formula; symmetry; case; theory; remark; result
alpha-Al2O3; #167; Se substituting for O, charge +1, spin 1/2, about C2 symmetry, nucleus: Al with 5 O at 1.75 to 2.11 Å and 1 Se at 2.18 Å, 2.18 Å from the atom with the most spin, mean of 2 alike; DD-PBE0 on HSE06 geometries; this charge is never the stable one; "²⁷Al nuclear quadrupole coupling constant (NQCC) -12.9 MHz; site spin magnetisation (Voronoi-cell integration) -0.002 electrons"
wurtzite AlN; #186; Y–Y complex (Y_Al–Y_Al), charge -1, spin 1/2, about Cs symmetry, nucleus: Al with 4 N at 1.79 to 1.92 Å, 3.28 Å from the atom with the most spin; PBEsol on HSE06 geometries; the sign means little, as η is near 1; ²⁷Al nuclear quadrupole coupling constant (NQCC) 4.44 MHz